First-principles data

GGA-PBEsol predicts that tetragonal Ta-Nb-Mo compound Ta₃NbMo₂ (I4/mmm, #139) (ε_biax = +1% in the (001) plane, all other strains zero) has a density of states within about 0.4 eV of the Fermi energy of 1.004 states/eV per atom, a total energy per atom referenced to zero strain of 4.788 meV atom⁻¹ and an average in-plane stress (tensile positive) of 4.793 GPa.

rev-vdW-DF2 predicts that trigonal palladium bismuth telluride Pd₂BiTe₃ (P-3m1, #164) has a density of states within about 0.4 eV of the Fermi energy of 0.517 states/eV per atom.

r²SCAN predicts that hexagonal U-Co-Al compound UCoAl₄ (P-62m, #189) (uniaxial strain ε = +3% along [0001]) (remark: doubtful) has a density of states within about 0.4 eV of the Fermi energy of 0.605 states/eV per atom, a spin polarization ratio near the Fermi energy of 29.78 %, a maximum local spin moment of 2.022 μB, a total energy per atom referenced to zero strain of 7.588 meV atom⁻¹ and a uniaxial stress σ (positive in tension) of 4.984 GPa.

DFT-LDA gives Mo6Al7 (R-3m) (+1% uniaxial strain along [0001]) a density of states within about 0.4 eV of the Fermi energy of 0.583 states/eV per atom.

r²SCAN gives cubic copper selenide Cu₉Se₈ (Fm-3m, #225) a density of states within about 0.4 eV of the Fermi energy of 0.761 states/eV per atom.

r²SCAN gives orthorhombic Ni-Pt-Ag compound Ni₃PtAg₅ (Imm2, #44) (spin-paired calculation) a density of states within about 0.4 eV of the Fermi energy of 0.999 states/eV per atom.

r²SCAN predicts that orthorhombic SrCa₃Ir₂Ag₂N₂ (Cmmm, #65) has a density of states within about 0.4 eV of the Fermi energy of 0.365 states/eV per atom and a relative energy E_rel (reference: Fmmm ordering) of -9.930 meV atom⁻¹.

SG4 predicts that trigonal Pd-Au-Sn compound Pd₉AuSn₂ (P-3m1, #164) has a density of states within about 0.4 eV of the Fermi energy of 0.524 states/eV per atom.

DFT-LDA predicts that tetragonal Zr₈C₄O (P-4m2, #115) (+1.5% (001) biaxial strain) has a density of states within about 0.4 eV of the Fermi energy of 0.578 states/eV per atom.

r²SCAN gives trigonal TiRe₃S₄Se₄ (P3m1, #156) a density of states within about 0.4 eV of the Fermi energy of 0.726 states/eV per atom.

r2SCAN+D3(BJ) predicts that trigonal TiPtS₂Se₂ (P-3m1, #164) has a density of states within about 0.4 eV of the Fermi energy of 0.247 states/eV per atom.

HSE gives orthorhombic tantalum cobalt nickel silicide Ta₄CoNi₃Si₄ (Pmm2, #25) a density of states within about 0.4 eV of the Fermi energy of 0.311 states/eV per atom.

GGA-PBEsol gives ZrCrSi4C6 (Pmm2) a density of states within about 0.4 eV of the Fermi energy of 0.237 states/eV per atom, a spin polarization ratio near the Fermi energy of 6.16 % and a maximum local spin moment of 0.671 μB.

rSCAN predicts that trigonal zirconium vanadium nitride ZrVN₂ (P3m1, #156) (ε_biax = +2% in the (0001) plane, all other strains zero) has a density of states within about 0.4 eV of the Fermi energy of 0.601 states/eV per atom.

GAM gives FeCuSi (Cmcm) a density of states within about 0.4 eV of the Fermi energy of 0.495 states/eV per atom and a maximum local spin moment of 2.200 μB.

SOGGA gives monoclinic vanadium molybdenum platinum selenide VMo₂PtSe₈ (P2/m, #10) a density of states within about 0.4 eV of the Fermi energy of 0.578 states/eV per atom, a spin polarization ratio near the Fermi energy of 26.65 % and a maximum local spin moment of 1.322 μB.